DFT results

2H-MoTe2 [P63/mmc], Bi substituting for Mo, under -2% of biaxial strain in the (0001) plane, 1 in 8 by rev-vdW-DF2 (remark: doubtful) → substitution energy 3.39 eV
Al4P2AsSb [R3m], neutral P-on-Al antisite (next to 1 As and 3 Sb), 32-atom cell, from the pure elements by DFT (PBE) → formation energy 1.52 eV